magnesium aluminate spinel, Sb replacing Mg by DFT-r2SCAN -> nearest-neighbor Sb-O distance (charge state +3) 1.88 Å, off-center displacement of Sb (charge state +3) 0.00 Å, nearest-neighbor Sb-O distance (charge state +2) 1.97 Å, off-center displacement of Sb (charge state +2) 0.00 Å, nearest-neighbor Sb-O distance (charge state -1) 2.10 Å, off-center displacement of Sb (charge state -1) 0.47 Å